Simulation summary

Q: What does GGA-PBEsol give for tetragonal MgRb2I4 (I4/mmm, no. 139) (remark: doubtful: two programs disagree under PBEsol)?
A: The directionally averaged hole effective mass (harmonic mean) is 1.338 m_e.